Computed values

Compound	Symmetry	Case	Functional	Result
BaLa7Bi8	#225	-	r²SCAN+rVV10	energy of formation -1.24 eV/atom
Ca3AsCl3	Pm-3m	-	a calculation of masses (PBEsol's bands fitted to HSE06's, without spin-orbit coupling)	assured density-of-states mass of the electrons in HSE06 1.27 mₑ
Li2SbTe9	#164	-	r²SCAN+rVV10	net moment 0.00 μB/atom
Hg2AuNbF6	#162	-	vdW-DF3-opt2	density 8.45 g/cm³; energy above competing phases 32 meV/atom; states at Fermi level 0.08 per eV per atom
CdAlCl4	#2	scheme: MBD-FI, parts: layers	HSE06+TS (on r²SCAN+D4's structures)	exfoliation energy in HSE06+TS 10.5 meV/Å²
SrIr2As2	P3221	temperature: 300, grain: 50	DFT-r2SCAN	lattice thermal conductivity in its best direction at 300 K by the Boltzmann equation in r2SCAN 4.00 W/(m K); mean lattice thermal conductivity with one isotope of each element at 300 K by the Boltzmann equation in r2SCAN 2.79 W/(m K); share of the heat-carrying phonons' scattering that is by four-phonon collisions at 300 K by the Boltzmann equation in r2SCAN 4 %; free path beyond which half of the heat is carried at 300 K by the Boltzmann equation in r2SCAN 50.6 nm; lattice thermal conductivity along a at 300 K by the Boltzmann equation in r2SCAN 2.18 W/(m K); lattice thermal conductivity along b at 300 K by the Boltzmann equation in r2SCAN 2.18 W/(m K)
Tl2TiO3	#62	-	r²SCAN+rVV10	bulk modulus 38 GPa
CaMg2TeBr4	#164	-	r²SCAN+D3	volume 28.6 Å³/atom
Nb3Re	Immm	-	DFT-r2SCAN	net moment 0.00 μB/atom
CaThV2O8	#119	-	an independent-particle absorption spectrum (r²SCAN, shifted to HSE06's gap)	photon energy at which absorption reaches 1 per μm 4.77 eV; electronic permittivity by independent particles 4.07; long-wave birefringence by independent particles 0.168; long-wave refractive index by independent particles 2.02; birefringence at 589 nm, if that lies below the direct gap 0.182; refractive index at 589 nm, if that lies below the direct gap 2.07
Sr(PF6)Cl	#62	-	DFT-r2SCAN	energy of formation -3.11 eV/atom
Ga3Sb2As	#36	-	r²SCAN+rVV10	volume 26.3 Å³/atom
RbAg3Nb4O12	#8	-	DFT-HSE06	calculated least direct gap 3.61 eV
LiAs3O4Cl2	#1	-	r²SCAN+rVV10	volume 16.1 Å³/atom
BaCd	Pm-3m	-	r²SCAN+rVV10	energy of formation -0.34 eV/atom
RuCuBe2	#123	-	DFT-r2SCAN	density 7.52 g/cm³; cohesive energy 4.75 eV/atom; states at Fermi level 0.291 per eV per atom